First-principles data

monoclinic Ge₈SSe₇ [Pm], +3% isotropic strain within the (001) plane; HSE06@PBE; theoretical energy band gap: 1.39 eV
InGa5P5As [P3m1], -1% uniaxial strain along [0001]; revPBE; theoretical energy band gap: 0.73 eV